Simulation summary

With r2SCAN, we obtain for tetragonal Rb<sub>2</sub>PoBr<sub>6</sub> (I4/m, No. 87) a theoretical minimum vertical band gap of 3.184 eV. With LDA (VWN), we obtain for AlB2-type VB2 (P6/mmm) a D(E) averaged from about 0.4 eV below to about 0.4 eV above E<sub>F</sub> of 0.403 states/eV per atom.